HSE06 hybrid DFT gives cubic Ca1 Mg1 Mo1 O6 Sr1 (space group F$\bar{4}$3m) a ΔH$_f$ of -2.62 eV/atom.

r2SCAN meta-GGA gives rhombohedral Mg3 Te7 Zn4 (space group R3m) (remark: without LO-TO splitting) a highest-frequency Γ mode without LO–TO splitting of 295 cm⁻¹.

rev-vdW-DF2 predicts that tetragonal Br5 Cl1 Rb2 Te1 (space group I4) (remark: doubtful: it includes the strain energy of another functional's geometry) has a ΔH$_f$ of -1.33 eV/atom.

GGA-PBEsol predicts that orthorhombic Mo3 Nb5 (space group Cmmm) has an atomic volume of 16.6 A^3/atom.

HSE06 hybrid DFT gives Cd4SO3 (space group P-43m) a computed band-gap energy of 0.88 eV.

GGA-PBEsol predicts that rocksalt ZrN (space group Fm$\bar{3}$m) (under uniaxial strain of +3% in the [111] direction) has an electron-phonon resistivity at 300 K of 12.3 μΩ-cm. Experiment gives unstrained ZrN (NaCl type, Fm-3m) a resistivity of 13.6 μΩ cm (298 K).

DFT-LDA gives cubic Au3 Cu1 (space group Pm$\bar{3}$m) (+2% biaxial strain in (110), no Poisson relaxation) (remark: doubtful: the k-mesh, or the interpolation on it, may be too coarse) a mean density of states in a window of roughly ±0.2 eV centred on E$_F$ of 0.317 states/eV per atom and a mean Fermi speed of 8.303 10⁵ m/s.

GGA-PBEsol gives cubic Ga2 La1 Sc1 (space group Fm$\bar{3}$m) a B$_0$ of 70 GPa.

r2SCAN+SOC predicts that tetragonal Au1 Ge2 La1 Mg1 (space group I$\bar{4}$m2) has a mean density of states in a window of roughly ±0.2 eV centred on E$_F$ of 0.449 states/eV per atom.

r2SCAN meta-GGA predicts that TaWMo2N4 (space group P-3m1) (at 3 GPa) has a computed band-gap energy of 0.00 eV.

PET-MAD-S 1.6 (machine-learned potential) predicts that tetragonal P1 Pb1 Sr1 (space group P4/nmm) (at 1.5 gigapascals) (remark: without LO-TO splitting) has a highest-frequency Γ mode without LO–TO splitting of 325 cm⁻¹.

GGA-PBEsol predicts that tetragonal ordered Ba$_2$Sb$_{0.5}$As$_{0.5}$ (space group P4/mmm) has an elastic stiffness c33 of 49.58 GPa, an elastic stiffness c44 of 6.34 GPa, a polarization-averaged intraband plasma energy of 2.349 eV, an intraband plasma frequency ω$_p$ (E ∥ ab) of 2.339 eV, a free-carrier plasma energy in the c direction of 2.370 eV and a mean ρ$_0$ × λ over crystal directions of 33.23 10⁻¹⁶ Ω m².

HSE06 hybrid DFT predicts that orthorhombic Cu2 S3 Si1 (space group Cmc2$_1$) has an atomic volume of 17.9 A^3/atom.

HSE06 hybrid DFT predicts that RbTlIn2Se2 (space group P-1) has an atomic volume of 32.2 A^3/atom.

rev-vdW-DF2 gives trigonal C3 Hf2 Ta1 (space group P$\bar{3}$m1) (remark: without LO-TO splitting) a highest-frequency Γ mode without LO–TO splitting of 652 cm⁻¹.

optB88-vdW predicts that orthorhombic La1 Se3 Y1 (space group Pnma) (remark: doubtful: it includes the strain energy of another functional's geometry) has a ΔH$_f$ of -2.06 eV/atom.

PET-OMat-S (machine-learned potential) predicts that La2Mn2O3Te2 (space group Immm) has an atomic volume of 20.9 A^3/atom.

DFT-LDA gives triclinic ordered GaSe$_{0.75}$S$_{1.25}$ (space group P1) ((001)-plane biaxial strain: +1.2%) an atomic volume of 21.6 A^3/atom.

vdW-DF-C09 predicts that cubic Al1 Te1 (space group Fm$\bar{3}$m) (under uniaxial strain of -0.75% in the [001] direction) has a frequency of the lowest Γ-point optical mode (negative values denote imaginary frequencies) of 149.5 cm⁻¹.

r2SCAN meta-GGA gives tetragonal ordered In$_2$CS$_{0.5}$Se$_{0.5}$ (space group I$\bar{4}$) a density of 5.758 g/cc, an average nearest-neighbor distance of 2.305 Å, a unit cell dimension a of 5.641 Å, a c-axis lattice parameter of 10.77 Å and an average In-site bond length (2 nearest neighbors) of 2.181 Å.

rSCAN gives cubic Ba1 Ga1 Sr1 (space group F$\bar{4}$3m) a mean density of states in a window of roughly ±0.2 eV centred on E$_F$ of 1.186 states/eV per atom and a mean Fermi speed of 2.537 10⁵ m/s.

PET-OMat-S (machine-learned potential) gives orthorhombic Au1 Li1 Nb1 (space group Cmme) (at 3 gigapascals) a frequency of the lowest Γ-point optical mode (negative values denote imaginary frequencies) of 35.58 cm⁻¹.

SCAN+rVV10 predicts that VMnGa (space group I4mm) (on the lattice of VMnAl) has a mean density of states in a window of roughly ±0.2 eV centred on E$_F$ of 0.934 states/eV per atom and a mean Fermi speed of 2.486 10⁵ m/s.

r2SCAN meta-GGA predicts that WNi3Cu2 (space group P4/mmm) has a c-axis resistivity–mean free path product of 9.401 10⁻¹⁶ Ω m².

HSE06 hybrid DFT predicts that Rb2PdF3Cl (space group Amm2) (+2.25% shear strain between [001] and [010]) has a computed band-gap energy of 3.72 eV.

N12 gives tetragonal I2 K2 Na1 O1 Rb1 (space group I4mm) an atomic volume of 34.4 A^3/atom.

HSE06 hybrid DFT gives rhombohedral Bi1 Mg1 O3 (space group R$\bar{3}$) ((10$\bar{1}$0)-plane biaxial strain: -1%) (remark: without LO-TO splitting) a highest-frequency Γ mode without LO–TO splitting of 638 cm⁻¹.

BEEF-vdW gives N (space group P63/mmc) (+1.5% uniaxial strain along [11-20]) an atomic volume of 22.1 A^3/atom.

PBEsol+D3(BJ) gives trigonal Cs1 F6 Rb1 Te1 (space group P3) (+1% biaxial strain in (0001), no Poisson relaxation) a computed minimum direct band gap of 4.745 eV.

GGA-PBEsol predicts that tetragonal Ni6 Sn1 Ta1 (space group P4/mmm) has a ΔH$_f$ of -0.31 eV/atom.

r2SCAN meta-GGA gives In5N2PAs2 (space group R3m) (+1.6% biaxial strain in the (0001) plane) a mean density of states in a window of roughly ±0.2 eV centred on E$_F$ of 0.076 states/eV per atom, a strain-induced change in total energy of 4.727 meV atom⁻¹ and an average in-plane stress (σ$_{xx}$ + σ$_{yy}$)/2 (tensile > 0) of 2.061 GPa.

r2SCAN+rVV10 gives ZnAl4As4S (space group R3m) an atomic volume of 22.1 A^3/atom.